First-principles data

| Crystal | Space group | Functional | Formation energy [eV per atom] |
|---|---|---|---|
| AlCaGaS<sub>4</sub> | Cmcm, #63 | r2SCAN meta-GGA | -1.45 |